formula & symmetry & system & functional & remark & result \\
\hline
Al3Lu & Pm-3m & randomly distributed Al_Lu substitutional defects, 5.8 defects per 100 lattice sites, i.e. 23% of the Lu sublattice & GGA-PBEsol & - & mass density 5.17 g/cm^3; volumetric strain with respect to the ideal crystal with an equal number of sites (error bar of at least 0.5 percentage points) -1.4 % \\
a-HfO2 functionalized with OH at 6.7 groups/nm² & - & N atom (bonded to C and N, and to Hf of the surface) of intact adsorbed 1,2,4-triazole, at a coverage of 0.84/nm² & PBEsol ΔSCF on r2SCAN+rVV10 geometries & its lab check passed, but had no case like this; one small patch, and a learned potential made the glass & nitrogen 1s ionisation energy referred to the adsorbate-free surface's vacuum level after calibration against a single measured line 405.17 eV \\
reaction of [WO2Cl(OH)2(H2O)]⁻ with Cl⁻ and H⁺ in water to give [WO2Cl2(OH)(H2O)]⁻ and H2O & - & - & ωB97M-V/C-PCM//B3LYP-D4 with no outer waters and a literature proton hydration energy & not checked against measurements, and ωB97M-V/SMD's mean absolute error on binding constants is 8.1 log units & logarithm of the equilibrium constant (log_10 K) at 25 °C -0.5 \\
1.5×10²¹ cm⁻³ Bi-doped Si3Ge (P-4m2 host, Ge-site dopant fraction 12.5%) & - & ordered alloy, neutral dopants in a periodic supercell, undoped r2SCAN lattice parameters, without SOC & HSE06 on r2SCAN geometries & not checked against measurements & energy of the conduction valley at 0.33 of the way from Γ to Z relative to the band edge (undoped host) 0.180 eV; change on doping in the energy of the conduction valley at 0.33 of the way from Γ to Z relative to the band edge 0.242 eV \\
HgK & P-1 & r²SCAN geometry, a < b < c setting & LAK & - & ρ_0λ from the directionally averaged conductivity in the constant-mean-free-path approximation 39.6 ×10⁻¹⁶ Ω m² \\
polar orthorhombic HfO2 whose cation sites are 6.25% La and 3.12% Si, with 1.56% of the O sites vacant to compensate & - & cell and ions relaxed to zero stress, single Hf29La2SiO63 SQS cell & GGA-PBEsol & a more distorted form of the stress-free polar phase is lower & orientationally averaged static dielectric constant, clamped cell 23.7; static dielectric tensor component ε_11 at fixed strain, with 1 along the long axis a 20.3; static dielectric tensor component ε_22 at constant strain 26.3; clamped static relative permittivity along the polar axis c 24.5 \\
Si-N bond-breaking step in wet etching of SiBN (modeled by the Si(NH2)3-NHBH2 cluster) by liquid water & - & 3 additional explicit water molecules, pure water, associative mechanism & ωB97M-V/SMD//B3LYP-D4 & this method missed its lab check; probably overstates the barrier, as another protonated group would leave first; ωB97M-V's Si-N barriers are far below those from measured etch rates & gas-phase electronic component of the free-energy barrier at 25 °C 55.3 kJ/mol; implicit solvation contribution to the free energy barrier at 25 °C 33.5 kJ/mol; ΔZPE‡ at 25 °C 0.3 kJ/mol; thermal enthalpy correction to ΔG‡ (excluding ZPE) at 25 °C -6.5 kJ/mol; -TΔS term in the Gibbs free energy barrier at 25 °C 15.7 kJ/mol \\
cyclopentadiene adsorbed on Mo(110) & - & - & optB88-vdW//rev-vdW-DF2 & the same calculation in rev-vdW-DF2 missed its lab check & energy of adsorption (negative = exothermic) -2.36 eV; reaction energy of formation from gaseous CH4 and gaseous H2 3.61 eV \\
gas-phase reaction AlBr3(thf) → AlBr3 + THF & - & thf: tetrahydrofuran & a collision-limit estimate on ωB97M-V//PBE0-D3(BJ) & not checked against measurements & common logarithm of an upper bound on the high-pressure-limit rate constant in s⁻¹ at 200 °C 1.9; common logarithm of an upper bound on the high-pressure-limit rate constant in s⁻¹ at 300 °C 4.8; common logarithm of an upper bound on the high-pressure-limit rate constant in s⁻¹ at 400 °C 6.9 \\
the gas-phase dissociative ionization e⁻ + SiOBr → SiO + Br⁺ + 2 e⁻ & - & - & CCSD(T)//ωB97X-D3(BJ) & not checked against measurements & E_th (thermochemical, 0 K) 12.79 eV \\
Si(100)-(2×1) with every dimer capped by one OH and one H, the OH groups aligned on one side of the row & - & C atom (in CH2O2; bonded to H and 2 O, and to Si of the surface) of reacted HCOOH (inserted into a surface Si-Si bond), at a coverage of 0.85/nm² & r2SCAN ΔSCF on r2SCAN+rVV10 geometries & not checked against measurements; other products may be lower & C 1s core-level shift relative to C bonded to H and 2 O in gas-phase HCOOH -4.11 eV; initial-state part of the C 1s shift (relative to C bonded to H and 2 O in gaseous HCOOH) -0.86 eV; final-state (screening) part of the C 1s shift (relative to C bonded to H and 2 O in gaseous HCOOH) -3.25 eV \\
the reaction NHN* → NH* + N* on Rh(111) & - & - & harmonic transition-state theory on optB88-vdW//rev-vdW-DF2 & the same calculation in rev-vdW-DF2 missed its lab check on barriers & 200 °C forward rate constant, log10(k/s⁻¹) 2.3; 300 °C forward rate constant, log10(k/s⁻¹) 4.1; 400 °C forward rate constant, log10(k/s⁻¹) 5.5; 300 °C reverse rate constant per site at unit coverages, log10(k/s⁻¹) -7.8 \\
Al-terminated CsCl-type NiAl(100) under a thin melt-quenched Si3N4 layer & - & 48 atoms/nm² layer, averaged over 2 samples, 131 Å² surface cell & r2SCAN + Boltzmann transport & this method missed its lab check on pure metals; a learned potential made the layer & 1 − p, with p the Fuchs specularity parameter (0 for specular reflection) 0.805; slope of film resistivity versus inverse thickness per surface, thick-film limit 9.15 μΩ cm nm \\
perovskite SrTiO3 with 1 Hf for Ti in 4 formula units & - & (111) film clamped to the lattice of SrRuO3, space group P1 & DFT-LDA & not checked against measurements; for one orientation of the dopants & elastic strain energy relative to the stress-free state 12.1 meV per formula unit; average biaxial stress (+ tensile, − compressive) -3.2 GPa; biaxial epitaxial strain η (negative = compressive, positive = tensile) -0.99 % \\
zincblende AlP & F-43m & W-on-Al substitution, defect density 1e20 cm-3, +1 charge state, 2 unpaired spins, electron-phonon scattering not included & PBEsol (partly with r2SCAN force constants) + T-matrix and Boltzmann transport & the same calculation in r2SCAN missed its lab check on dopants that give free carriers; the defect's scattering is probably a little low; leaves out scattering by the defect's spin or reorientation & lattice thermal conductivity at 300 K with a boundary scattering length of 20 nm 8.70 W/mK; lattice thermal conductivity at 300 K with a boundary scattering length of 100 nm 15.3 W/mK; lattice thermal conductivity at 300 K with a boundary scattering length of 1000 nm 21.7 W/mK \\
wurtzite AlN with In on 16.7% of the cation sites & - & (0001) film at -2% biaxial strain, one quasi-random Al40In8N48 cell, lowest unconstrained path found for polarization reversal in 48 formula units & HSE06 on r2SCAN+rVV10 geometries & not checked against measurements & switching barrier E_b 102.9 meV per formula unit \\